{"compound": "dissociative (e,2e) reaction of gas-phase CrOCl2 leading to neutral CrCl2 and the O⁺ ion", "method": "CCSD(T)//ωB97X-D3(BJ)", "remark": "not checked against measurements; a large triples correction", "thermochemical threshold energy at 0 K [eV]": 18.51}